Calculated properties

formula	symmetry	case	functional	remark	surface energy [J/m²]
cubic Co3Ge4Si3	Im-3m, #229	(211) surface plane, spin-unpolarized	DFT-r2SCAN	-	0.99
MgPdO3	C2/m	(001) surface	r²SCAN+rVV10	may be polar	1.92
tetragonal Zr2OsPtSb2	P-4m2, #115	(101) surface plane	DFT-PBEsol	may be polar	1.69
Ra4Pb3Sn	Pmm2	(001) surface	DFT-r2SCAN	-	0.25
tetragonal NaVN2	I-42d, #122	(101) surface plane	DFT-r2SCAN	-	1.52
tetragonal RbAgH3	I4/mmm, #139	(112) surface plane	r²SCAN+rVV10	-	0.32
triclinic LiMoOBr2F3	P-1, #2	(1-11) surface plane	r²SCAN+rVV10	perhaps lowered by a distortion	0.12
rhombohedral CaMgTe2	R-3m, #166	(10-17) surface plane	r²SCAN+rVV10	-	0.53
orthorhombic BiScS3	Pnma, #62	(201) surface plane	DFT-r2SCAN	-	0.55
rhombohedral Mg4InAsSe4	R3m, #160	(10-11) surface plane	DFT-r2SCAN	may be polar	0.63
Ti3P-type Ta3Ge	-	(100) surface plane	DFT-PBEsol	-	2.70
monoclinic Mg2Ga2Sb2TeSe	Pm, #6	(010) surface plane	r²SCAN+rVV10	-	0.61